Calculated properties

TASK predicts that Al3 As1 Sb2 in I4̄m2 (under uniaxial strain of +1.5% in the [001] direction) has a calculated band gap of 1.99 eV.
r²SCAN+SOC predicts that D022 TaPd₃ has a near-Fermi-level density of states (DOS, window half-width ≈ 0.2 eV) of 0.336 states/eV per atom and a mean magnitude of the group velocity on the Fermi surface of 5.538 10⁵ m/s.
r2SCAN meta-GGA gives As3 Ba2 Bi1 Fe2 Rh2 in C2 a formation energy from the elements of -0.52 eV atom⁻¹.
DFT (PBEsol) predicts that Ta1 V4 W1 in F4̄3m has a bulk resistivity at room temperature of 12.2 micro-ohm cm.
r2SCAN meta-GGA gives C4 V1 W3 in Amm2 a formation energy from the elements of -0.22 eV atom⁻¹.
HSE06 hybrid DFT predicts that chalcopyrite CdSnSb₂ (under biaxial strain of +2.4% in the (100) plane) has a calculated band gap of 0.00 eV.
HISS+SOC predicts that Al1 Cu1 In4 Te8 in P4̄2m has a calculated band gap of 1.27 eV.
r2SCAN meta-GGA predicts that F1 Li2 O2 Rh1 in P3̄m1 has a V/N of 9.1 Å^3/atom.
WC gives Fe1 Pd5 V2 in I4/mmm (cell parameters taken from Co₂FePd₅) a magnetic moment of 0.46 Bohr magnetons per atom.
SG4 predicts that Cl6 Cs1 Rb2 Tl1 in R3 has a static dielectric constant of 6.6.
PBEsol+U predicts that Bi1 La1 Mn1 O6 in P312 (remark: not the ground state) has a maximum site-projected spin moment of 3.112 Bohr magnetons.
WC gives Cu2 Mg1 Mo1 in P4/mmm a near-Fermi-level density of states (DOS, window half-width ≈ 0.2 eV) of 0.466 states/eV per atom and a mean magnitude of the group velocity on the Fermi surface of 5.400 10⁵ m/s.
DFT (PBEsol) gives Al4 Ni1 Pd1 Ru4 in Amm2 (under uniaxial strain of -1.5% in the [001] direction) a lowest zone-center optical phonon frequency (negative if imaginary) of -53.94 cm-1.
MACE-MPA-0 (machine-learned potential) predicts that Cu2CdSnSSe3 in Cm (+1% uniaxial strain along [010]) (remark: without LO-TO splitting) has a highest optical phonon frequency at Γ of 283 cm-1.
r2SCAN meta-GGA gives gamma-MoC (under biaxial strain of +1% in the (101̄0) plane) a lowest zone-center optical phonon frequency (negative if imaginary) of 482.7 cm-1.
HSE06 hybrid DFT gives HfPd5 in Cmmm (on the lattice of VPd5) (remark: without LO-TO splitting) a highest optical phonon frequency at Γ of 223 cm-1.